r2SCAN-D4/SMD//B3LYP-D4 gives the aqueous cleavage of the Y-O bond of YCl2(H2O)-OY(OH)2(H2O) (a cluster model of Y2O3) by HCl (3 further explicit waters, etchant at 1 mol/L, its parts already together, a path on which the metal first binds the new group) (remark: this method missed its lab check; the metal has fewer neighbors than in many solids, so may react far more easily than its film; the metal may hold too few waters; ωB97M-V's barriers on metals are below measured ones; forms with a further bridge, which can be much lower, were left out) an overall free-energy barrier ΔG‡ (25 °C, largest climb from the reactants or any earlier minimum) of 47.3 kJ mol⁻¹ and a lg(k/s⁻¹) per bond from Eyring theory at 25 °C and c(preassociated etchant) = 1 mol/L of 4.5.
ωB97M-V/SMD//B3LYP-D4 gives the H3PO4-promoted aqueous-phase hydrolysis of the Si-O linkage in the SiF3-OSi(OH)F2 cluster representing SiO2 (1 M etchant, 3 more waters treated explicitly, associative channel) (remark: this method missed its lab check; a lower path may exist) a largest free energy barrier at 25 °C measured from the reactants or any preceding on- or off-pathway minimum of 50.1 kJ mol⁻¹, a log10 of the reaction rate per bond in 1/s from the Eyring equation at 25 °C with 1 M etchant of 4.0 and an Eyring log(k2/M⁻¹ s⁻¹) per bond at 25 °C and infinite dilution of 6.2.
LC-ωPBE-D3(BJ)/SMD//B3LYP-D4 gives the aqueous SiF3-NHSi(CH3)3 + HF + H3O⁺ reaction (Si–N cleavage, SiCN cluster model) (1 M pre-complexed etchant, +3 explicit H2O, associative route) (remark: this method missed its lab check; another path, with a much lower barrier, may be taken instead; ωB97M-V's Si-N barriers are far below those from measured etch rates) a largest free energy barrier at 25 °C measured from the reactants or any preceding on- or off-pathway minimum of 75.9 kJ mol⁻¹ and a lg(k/s⁻¹) per bond from Eyring theory at 25 °C and c(preassociated etchant) = 1 mol/L of -0.5.
ωB97M-V/C-PCM//B3LYP-D4 predicts that Si–O bond cleavage in SiF3-OSiH3 (a cluster model of SiO2) by HF2⁻ in aqueous solution (1 M etchant, 2 more waters treated explicitly, associative channel) (remark: this method missed its lab check; rough, as its top isn't a saddle) has an overall free-energy barrier ΔG‡ (25 °C, largest climb from the reactants or any earlier minimum) of 30.7 kJ mol⁻¹ and a log10 of the reaction rate per bond in 1/s from the Eyring equation at 25 °C with 1 M etchant of 7.4.
PBE0-D3(BJ)/SMD//B3LYP-D4 gives NH3-mediated hydrolytic Ge–Ge scission of Ge(GeH3)3-GeH3, a cluster model for germanium, in water (extra explicit H2O: 3, etchant: 1 mol/L, pathway: direct, no adduct) (remark: this method missed its lab check; ωB97M-V's barriers for Ge and SiGe are far above those from measured etch rates) an overall free-energy barrier ΔG‡ (25 °C, largest climb from the reactants or any earlier minimum) of 140.7 kJ mol⁻¹ and a log10 of the reaction rate per bond in 1/s from the Eyring equation at 25 °C with 1 M etchant of -11.9.
PBE0-D3(BJ)/SMD//B3LYP-D4 gives the aqueous cleavage of the B-O bond of B(OH)2-OSi(OH)3 (a cluster model of borosilicate glass) by OH⁻ (4 further explicit waters, etchant at 1 mol/L, associative path) (remark: this method missed its lab check) an overall free-energy barrier ΔG‡ (25 °C, largest climb from the reactants or any earlier minimum) of 42.0 kJ mol⁻¹ and a log10 of the reaction rate per bond in 1/s from the Eyring equation at 25 °C with 1 M etchant of 5.4.
r2SCAN-D4/SMD//B3LYP-D4 predicts that the rupture of the Si–N bond of Si(NHSiH3)(NH2)2-NHSiH3 (a molecular model of silicon nitride) by the HF2⁻ anion together with the NH4⁺ cation in water (3 additional explicit water molecules, 1 M preassociated etchant, alternative associative pathway, not the lowest path found) (remark: this method missed its lab check; ωB97M-V's Si-N barriers are far below those from measured etch rates) has an overall free-energy barrier ΔG‡ (25 °C, largest climb from the reactants or any earlier minimum) of 53.7 kJ mol⁻¹.
ωB97M-V/C-PCM//B3LYP-D4 predicts that the aqueous cleavage of the Si-O bond of Si(NH2)2(OH)-OSiH3 (a cluster model of silicon oxynitride) by HO2⁻ (keeping its O-O bond) (3 further explicit waters, etchant at 1 mol/L, associative path) (remark: this method missed its lab check; probably overstates the barrier, as another protonated group would leave first) has a largest free energy barrier at 25 °C measured from the reactants or any preceding on- or off-pathway minimum of 56.0 kJ mol⁻¹ and a log10 of the reaction rate per bond in 1/s from the Eyring equation at 25 °C with 1 M etchant of 3.0.
r2SCAN-D4/SMD//B3LYP-D4 gives the reaction in which H2O2 in water oxidizes the germanium–silicon bond of the SiGe model cluster Ge(SiH3)2(OH)-SiH3 (3 more waters included explicitly, 1 mol dm⁻³ etchant, oxidation proceeds stepwise) (remark: this method missed its lab check; ωB97M-V's barriers for Ge and SiGe are far above those from measured etch rates) an overall free-energy barrier ΔG‡ (25 °C, largest climb from the reactants or any earlier minimum) of 65.5 kJ mol⁻¹ and a log10 of the reaction rate per bond in 1/s from the Eyring equation at 25 °C with 1 M etchant of 1.3.
r2SCAN-D4/SMD//B3LYP-D4 predicts that Si-Br scission by HF2⁻ (aq., Si(SiH3)3-Br cluster for post-halogen-etch Si) (A-type (associative) path, +1 explicit H2O, 1 M etchant) (remark: this method missed its lab check; rough, as its top isn't a saddle; with so few waters the barrier may be far off) has an overall free-energy barrier ΔG‡ (25 °C, largest climb from the reactants or any earlier minimum) of 32.8 kJ mol⁻¹ and a log10 of the reaction rate per bond in 1/s from the Eyring equation at 25 °C with 1 M etchant of 7.0.
r2SCAN-D4/SMD//B3LYP-D4 gives HF-induced Si–H bond rupture in SiH(OH)2-H in aqueous media (3 additional explicit H₂O, etchant at 1 mol L⁻¹, alternative pathway (associative) rather than the lowest found) (remark: this method missed its lab check; a structure keeps a stray imaginary mode) an overall free-energy barrier ΔG‡ (25 °C, largest climb from the reactants or any earlier minimum) of 52.7 kJ mol⁻¹.
ωB97M-V/SMD//B3LYP-D4 predicts that the aqueous oxidation of the Ge-Ge bond of GeH3-GeH3 (a cluster model of germanium) by H2SO5 (+3 explicit H2O, [preassociated etchant] = 1 M, one-step oxidation) (remark: this method missed its lab check; B3LYP-D4 and ωB97M-V disagree, so the saddle may be misplaced; probably too high, as this functional overestimates saddles with a long O-O bond; ωB97M-V's barriers for Ge and SiGe are far above those from measured etch rates) has an overall free-energy barrier ΔG‡ (25 °C, largest climb from the reactants or any earlier minimum) of 153.4 kJ mol⁻¹ and a lg(k/s⁻¹) per bond from Eyring theory at 25 °C and c(preassociated etchant) = 1 mol/L of -14.1.